Calculated properties

Mg2CdP2 (space group P3m1)
functional: PET-OMAD-S (machine-learned potential)
ΔH_f: -0.4 eV atom⁻¹

ZnHg3TeSe3 (space group Cm)
functional: DFT (LDA)
ΔH_f: -0.3 eV atom⁻¹

Zn2Fe2OSe3 (space group C222)
functional: optB86b-vdW
remark: doubtful: it includes the strain energy of another functional's geometry
ΔH_f: -0.5 eV atom⁻¹

OsBeGe (space group I4mm)
functional: PET-OMat-S (machine-learned potential)
ΔH_f: -0.2 eV atom⁻¹

Y2OSeF2 (space group R-3m)
functional: DFT (PBEsol)
ΔH_f: -3.4 eV atom⁻¹

In3Ta2HfTi6 (space group Cmmm)
functional: DFT (LDA)
remark: doubtful: it includes the strain energy of another functional's geometry
ΔH_f: -0.2 eV atom⁻¹

In7NAs6 (space group R3)
functional: r2SCAN+D3(BJ)-ATM
ΔH_f: -0.3 eV atom⁻¹

W2Ca3N6 (space group I4/mmm)
functional: MS0
remark: doubtful: it includes the strain energy of another functional's geometry
ΔH_f: -0.9 eV atom⁻¹

TiCu3LiS4 (space group P-43m)
functional: rev-vdW-DF2
ΔH_f: -0.9 eV atom⁻¹

Ca3PtO4 (space group I4/mmm)
functional: SOGGA11
ΔH_f: -1.7 eV atom⁻¹

L21 AlCu2Ti
functional: DFT (r2SCAN)
ΔH_f: -0.3 eV atom⁻¹

WReSe3Te (space group P3m1)
functional: rVV10
ΔH_f: -0.1 eV atom⁻¹

Pb2SnCGe2 (space group I-4m2)
functional: DFT (PBEsol)
ΔH_f: 0.7 eV atom⁻¹

CdZn2Se2Te (space group Cmc21)
functional: DFT (PBEsol)
ΔH_f: -0.5 eV atom⁻¹

GaPd2Si (space group P4/mmm)
functional: DFT (r2SCAN)
ΔH_f: -0.4 eV atom⁻¹

Zn2GeTe4 (space group I-42m)
functional: hybrid DFT (HSE06)
ΔH_f: -0.4 eV atom⁻¹

PdAuTiMg (space group F-43m)
functional: r2SCAN+SOC
ΔH_f: -0.6 eV atom⁻¹

RuBa2N2 (space group I4/mmm)
functional: DFT (r2SCAN)
remark: doubtful
ΔH_f: -0.6 eV atom⁻¹

TiHfWO6 (space group P1)
functional: hybrid DFT (HSE06)
ΔH_f: -2.6 eV atom⁻¹

W2TaMo2N5 (space group P3m1)
functional: DFT (LDA)
ΔH_f: -0.8 eV atom⁻¹

Mo2PbBaO8 (space group I-4)
functional: DFT (PBEsol)
ΔH_f: -2.2 eV atom⁻¹

AlCu2Sr (space group P63/mmc)
functional: DFT (PBEsol)
ΔH_f: -0.2 eV atom⁻¹

ordered ScAl0.5Ga0.5 (space group Fm-3m)
functional: MS0
ΔH_f: -0.5 eV atom⁻¹

ordered In0.4Ga0.6As0.4Sb0.6 (space group R3m)
functional: r2SCAN+rVV10
ΔH_f: -0.2 eV atom⁻¹

Ga5BAs6 (space group Pmm2)
functional: r2SCAN+D3(BJ)-ATM
ΔH_f: -0.3 eV atom⁻¹

RhV (space group Pm-3m)
functional: hybrid DFT (HSE06)
ΔH_f: -0.5 eV atom⁻¹

Ir2RuW (space group I-4m2)
functional: revTPSS
remark: doubtful: it includes the strain energy of another functional's geometry
ΔH_f: -0.2 eV atom⁻¹

CuBS2 (space group P21)
functional: DFT (LDA)
ΔH_f: -0.4 eV atom⁻¹

Bi2Sn3Se6 (space group P-31m)
functional: PET-OMAD-S (machine-learned potential)
ΔH_f: -0.4 eV atom⁻¹

Mo3C (space group Immm)
functional: hybrid DFT (HSE06)
remark: doubtful: it includes the strain energy of another functional's geometry
ΔH_f: 0.0 eV atom⁻¹

Y2InSc2N5 (space group C2/m)
functional: hybrid DFT (HSE06)
ΔH_f: -1.5 eV atom⁻¹

RhHfP (space group F-43m)
functional: DFT (r2SCAN)
ΔH_f: -1.1 eV atom⁻¹